First-principles data

| Compound | Space group | lab value | Theory | Bulk modulus K [GPa] |
|---|---|---|---|---|
| cubic gallium(III) phosphide | - | bulk modulus = 88.2 GPa (zincblende, ultrasonic) | SevenNet-0 (machine-learned potential) | 71 |
| Mo2WNb | Pm, monoclinic | - | PET-OMAD-S (machine-learned potential) | 241 |
| B2 AgSc | Pm-3m, cubic | - | GGA-PBE | 81 |
| B4Sb2AsP | P-42m, tetragonal | - | GGA-PBE | 118 |